Computed values

Formula  Space group  Case  Theory  Result  measured
Co3Pt  P4/mmm  -  GGA-PBEsol  calculated band gap 0.00 eV  -
BaCaPt4Bi2Sb2  Pm  1 + 1 superlattice  PET-MAD-S 1.6 (machine-learned potential)  volume 24.5 Å³/atom  -
AgGaSe2  P-4m2  -  SevenNet-0+D3(BJ) (machine-learned potential)  energy of formation -0.41 eV/atom  AgGaSe2 (I-42d): formation enthalpy = -239.4 kJ/mol (298 K, EMF)
CaCoAuSiGe  Imm2  1 + 1 superlattice  PET-OMat-S (machine-learned potential)  bulk modulus 86 GPa  -